cubic NiMgCaH$_{4}$ (P2$_{1}$3) by an optimally tuned hybrid (PBE-based) -> calculated excess of the least direct gap over the band gap, by the optimally tuned hybrid 0.11 eV, tuned share of exact exchange at short range 13.1 %, spread of the Wannier function that it's tuned on 2.72 Å²
KTlS2 (I4/mcm) by an optimally tuned hybrid (PBE-based, with a spin-orbit correction) -> calculated excess of the least direct gap over the band gap, by the optimally tuned hybrid 0.00 eV
tetragonal BaLi$_{2}$SiS$_{4}$ (I$\bar{4}$2m) by an optimally tuned hybrid (PBE-based, with a spin-orbit correction) -> calculated excess of the least direct gap over the band gap, by the optimally tuned hybrid 0.00 eV
vacancy-ordered double perovskite PdRb$_{2}$Br$_{6}$ by an optimally tuned hybrid (PBE-based, with a spin-orbit correction) -> calculated excess of the least direct gap over the band gap, by the optimally tuned hybrid 0.11 eV
orthorhombic AlAuTe$_{2}$ (Ibam) by an optimally tuned hybrid (PBE-based, with a spin-orbit correction) -> calculated excess of the least direct gap over the band gap, by the optimally tuned hybrid 0.00 eV
BeO (Cmc21) by an optimally tuned hybrid (PBE-based) -> calculated excess of the least direct gap over the band gap, by the optimally tuned hybrid 0.00 eV, tuned share of exact exchange at short range 37.1 %, spread of the Wannier function that it's tuned on 0.82 Å²
cubic TiZrSr$_{2}$O$_{6}$ (Fm$\bar{3}$m) by an optimally tuned hybrid (PBE-based, with a spin-orbit correction) -> calculated excess of the least direct gap over the band gap, by the optimally tuned hybrid 0.00 eV
orthorhombic ThAgKS$_{3}$ (Cmcm) by an optimally tuned hybrid (PBE-based, with a spin-orbit correction) -> calculated excess of the least direct gap over the band gap, by the optimally tuned hybrid 0.04 eV